{"formula": "amorphous InGaZnO4 of low density (5.53 g/cm³)", "case": "Zn atom (bonded to 4 O; 3.21 Å from the defect) at an O vacancy holding two H (charge +2; as one H on metal and a hydroxyl; the missing O was bonded to 1 In, 1 Ga and 1 Zn; nearest metals Zn at 1.9 Å, In at 2.1 Å, Ga at 2.7 Å, Zn at 3.4 Å and Zn at 3.4 Å)", "xc": "LAK on r2SCAN geometries", "remark": "such values missed their lab check; a learned potential made the glass", "C_Q (e²qQ/h) of ⁶⁷Zn [MHz]": 7.2}